DFT results

- Sc3Ru2RhGa3 (P-62m): r²SCAN n(Sc 3d) per atom summed over filled states 1.8, band center ε_3d − EF of occupied Sc states -2.15 eV, n(Ru 4d) per atom summed over filled states 7.6, band center ε_4d − EF of occupied Ru states -2.07 eV, n(Rh 4d) per atom summed over filled states 8.4, band center ε_4d − EF of occupied Rh states -2.72 eV
- cubic AuAsF6 (Ia-3): r²SCAN n(Au 5d) per atom summed over filled states 9.9, mean energy of the filled gold 5d states measured from the valence band edge -0.48 eV, n(As 4s) per atom summed over filled states 0.6, mean energy of the filled arsenic 4s states measured from the valence band edge -11.28 eV, n(As 4p) per atom summed over filled states 0.9, mean energy of the filled arsenic 4p states measured from the valence band edge -7.52 eV
- triclinic RuRhLa2O8 (P-1): r²SCAN n(La 5d) per atom summed over filled states 1.1, mean energy of the filled lanthanum 5d states measured from the valence band edge -3.36 eV, n(La 4f) per atom summed over filled states 0.2, mean energy of the filled lanthanum 4f states measured from the valence band edge -2.32 eV, n(Rh 4d) per atom summed over filled states 6.7, mean energy of the filled rhodium 4d states measured from the valence band edge -4.35 eV
- cubic SnZnIrNi (F-43m): r²SCAN n(Sn 5s) per atom summed over filled states 1.4, band center ε_5s − EF of occupied Sn states -9.17 eV, n(Sn 5p) per atom summed over filled states 3.1, band center ε_5p − EF of occupied Sn states -4.89 eV
- hexagonal ErH3: r²SCAN n(Er 5d) per atom summed over filled states 2.0, band center ε_5d − EF of occupied Er states -3.96 eV, n(H 1s) per atom summed over filled states 1.2, band center ε_1s − EF of occupied H states -4.27 eV
- BaPd4In6 (I-42m): r²SCAN n(Ba 5p) per atom summed over filled states 5.9, band center ε_5p − EF of occupied Ba states -13.54 eV, n(Pd 4d) per atom summed over filled states 9.3, band center ε_4d − EF of occupied Pd states -3.15 eV, n(In 5s) per atom summed over filled states 1.3, band center ε_5s − EF of occupied In states -5.28 eV
- rhombohedral Rb2MgTe2O6 (R-3m): r²SCAN n(Rb 4p) per atom summed over filled states 6.0, mean energy of the filled rubidium 4p states measured from the valence band edge -9.20 eV, n(Te 5s) per atom summed over filled states 1.2, mean energy of the filled tellurium 5s states measured from the valence band edge -7.59 eV, n(Te 5p) per atom summed over filled states 2.0, mean energy of the filled tellurium 5p states measured from the valence band edge -3.64 eV
- orthorhombic Cu4Zr2HfSi4 (Immm): r²SCAN n(Si 3p) per atom summed over filled states 3.2, band center ε_3p − EF of occupied Si states -4.06 eV
- TiNb (P21/m): r²SCAN n(Ti 3d) per atom summed over filled states 2.9, band center ε_3d − EF of occupied Ti states -1.24 eV, n(Nb 4d) per atom summed over filled states 4.4, band center ε_4d − EF of occupied Nb states -1.65 eV
- monoclinic Cd4SiSe6 (Cc): r2SCAN+rVV10 n(Cd 4d) per atom summed over filled states 10, mean energy of the filled cadmium 4d states measured from the valence band edge -7.88 eV, n(Si 3p) per atom summed over filled states 2.3, n(Se 4p) per atom summed over filled states 4.9, mean energy of the filled selenium 4p states measured from the valence band edge -2.06 eV
- Au6Zn2Al (C2/m): r²SCAN n(Au 5d) per atom summed over filled states 9.7, band center ε_5d − EF of occupied Au states -5.04 eV, n(Zn 3d) per atom summed over filled states 10, band center ε_3d − EF of occupied Zn states -7.85 eV, n(Al 3p) per atom summed over filled states 2.6, band center ε_3p − EF of occupied Al states -4.61 eV
- orthorhombic Na4(SeO4)2·3H2O (Fdd2): r²SCAN n(H 1s) per atom summed over filled states 0.4, mean energy of the filled hydrogen 1s states measured from the valence band edge -6.16 eV, n(Se 4p) per atom summed over filled states 1.4, mean energy of the filled selenium 4p states measured from the valence band edge -4.87 eV, n(O 2p) per atom summed over filled states 5.0, mean energy of the filled oxygen 2p states measured from the valence band edge -2.08 eV
- CePdTl (P-62m): r²SCAN n(Ce 5d) per atom summed over filled states 2.1, band center ε_5d − EF of occupied Ce states -2.23 eV, n(Ce 4f) per atom summed over filled states 1.2, band center ε_4f − EF of occupied Ce states -0.27 eV, n(Pd 4d) per atom summed over filled states 9.2, band center ε_4d − EF of occupied Pd states -3.18 eV
- tetragonal InY8Se4 (I4/m): r2SCAN+rVV10 n(Se 4p) per atom summed over filled states 4.5, band center ε_4p − EF of occupied Se states -4.69 eV
- C13H13NOS (P21): r2SCAN+rVV10 n(C 2p) per atom summed over filled states 2.8, mean energy of the filled carbon 2p states measured from the valence band edge -5.20 eV, n(H 1s) per atom summed over filled states 0.7, mean energy of the filled hydrogen 1s states measured from the valence band edge -6.07 eV, n(O 2p) per atom summed over filled states 4.6, mean energy of the filled oxygen 2p states measured from the valence band edge -4.14 eV
- rhombohedral Pd3Ca2O8 (R-3m): r²SCAN n(Pd 4d) per atom summed over filled states 7.9, mean energy of the filled palladium 4d states measured from the valence band edge -3.83 eV, n(O 2p) per atom summed over filled states 4.9, mean energy of the filled oxygen 2p states measured from the valence band edge -2.94 eV
- monoclinic In4TlS5Br (P21/m): r²SCAN n(Tl 6s) per atom summed over filled states 1.9, mean energy of the filled thallium 6s states measured from the valence band edge -4.16 eV, n(Tl 6p) per atom summed over filled states 0.8, n(In 5s) per atom summed over filled states 1.0, mean energy of the filled indium 5s states measured from the valence band edge -5.53 eV, n(In 5p) per atom summed over filled states 1.5
- hexagonal Bi2GaY6 (P-62m): r2SCAN+rVV10 n(Y 4d) per atom summed over filled states 2.1, band center ε_4d − EF of occupied Y states -1.90 eV, n(Ga 4s) per atom summed over filled states 1.2, band center ε_4s − EF of occupied Ga states -6.53 eV, n(Ga 4p) per atom summed over filled states 2.6, band center ε_4p − EF of occupied Ga states -1.80 eV
- hexagonal Al7Mn3Sc3Si5 (P63/mmc): r²SCAN n(Sc 3d) per atom summed over filled states 2.0, band center ε_3d − EF of occupied Sc states -2.50 eV, n(Mn 3d) per atom summed over filled states 6.2, band center ε_3d − EF of occupied Mn states -1.71 eV, n(Al 3p) per atom summed over filled states 2.2, band center ε_3p − EF of occupied Al states -4.26 eV
- monoclinic W2Ta (C2/m): r²SCAN n(Ta 5d) per atom summed over filled states 4.0, band center ε_5d − EF of occupied Ta states -2.25 eV, n(W 5d) per atom summed over filled states 5.0, band center ε_5d − EF of occupied W states -2.51 eV
- tetragonal Zn4Ag4Ba (I4/m): r²SCAN n(Ba 5p) per atom summed over filled states 6.0, band center ε_5p − EF of occupied Ba states -14.37 eV, n(Ag 4d) per atom summed over filled states 9.9, band center ε_4d − EF of occupied Ag states -5.09 eV, n(Zn 3d) per atom summed over filled states 10, band center ε_3d − EF of occupied Zn states -7.54 eV
- monoclinic Ga2Co2La2N (C2/m): r²SCAN n(Ga 4s) per atom summed over filled states 1.2, band center ε_4s − EF of occupied Ga states -6.52 eV, n(Ga 4p) per atom summed over filled states 2.2, band center ε_4p − EF of occupied Ga states -2.13 eV, n(N 2p) per atom summed over filled states 4.0, band center ε_2p − EF of occupied N states -4.45 eV
- KLiPaTe3 (Cmcm): r2SCAN+rVV10 n(K 3p) per atom summed over filled states 6.0, mean energy of the filled potassium 3p states measured from the valence band edge -14.44 eV, n(Pa 6d) per atom summed over filled states 2.5, n(Pa 5f) per atom summed over filled states 1.8, mean energy of the filled protactinium 5f states measured from the valence band edge -0.70 eV, n(Te 5s) per atom summed over filled states 1.7
- Sr2Ag3Au (Fmmm): r²SCAN n(Ag 4d) per atom summed over filled states 9.9, band center ε_4d − EF of occupied Ag states -4.97 eV, n(Au 5d) per atom summed over filled states 9.9, band center ε_5d − EF of occupied Au states -4.47 eV
- CeRh4B4 (P42/nmc): r²SCAN n(Ce 5d) per atom summed over filled states 2.2, band center ε_5d − EF of occupied Ce states -3.65 eV, n(Ce 4f) per atom summed over filled states 1.1, band center ε_4f − EF of occupied Ce states -0.92 eV, n(Rh 4d) per atom summed over filled states 8.1, band center ε_4d − EF of occupied Rh states -3.53 eV
- rhombohedral Li2GeWO6 (R3): r²SCAN n(O 2p) per atom summed over filled states 5.0, mean energy of the filled oxygen 2p states measured from the valence band edge -2.05 eV
- monoclinic SnZn5Au6 (P2/m): r²SCAN n(Au 5d) per atom summed over filled states 9.8, band center ε_5d − EF of occupied Au states -5.16 eV, n(Zn 3d) per atom summed over filled states 10, band center ε_3d − EF of occupied Zn states -7.98 eV, n(Sn 5s) per atom summed over filled states 1.7, band center ε_5s − EF of occupied Sn states -7.69 eV
- monoclinic Pu2Ac5S12 (C2/m): r2SCAN+rVV10 n(S 3p) per atom summed over filled states 4.5, mean energy of the filled sulfur 3p states measured from the valence band edge -1.66 eV
- orthorhombic Rh5Ta3 (Cmmm): r²SCAN n(Ta 5d) per atom summed over filled states 3.8, band center ε_5d − EF of occupied Ta states -3.36 eV, n(Rh 4d) per atom summed over filled states 8.2, band center ε_4d − EF of occupied Rh states -3.37 eV
- cubic FeCo5S8 (F-43m): r²SCAN n(Co 3d) per atom summed over filled states 7.6, mean energy of the filled cobalt 3d states measured from the valence band edge -2.33 eV, n(Fe 3d) per atom summed over filled states 6.4, mean energy of the filled iron 3d states measured from the valence band edge -3.15 eV, n(S 3p) per atom summed over filled states 4.6, mean energy of the filled sulfur 3p states measured from the valence band edge -4.39 eV
- Tm2Co7B3 (P6/mmm): r²SCAN n(Tm 5d) per atom summed over filled states 2.3, band center ε_5d − EF of occupied Tm states -2.97 eV, n(Co 3d) per atom summed over filled states 7.8, band center ε_3d − EF of occupied Co states -2.46 eV, n(B 2p) per atom summed over filled states 2.7, band center ε_2p − EF of occupied B states -4.16 eV
- SrCuScTe3 (P21/m): r2SCAN+rVV10 n(Te 5p) per atom summed over filled states 4.9, mean energy of the filled tellurium 5p states measured from the valence band edge -2.91 eV